Computed values

CrBr3 (R-3), sheet, 2 layers by DFT-LDA -> ionization potential (IP) 6.25 eV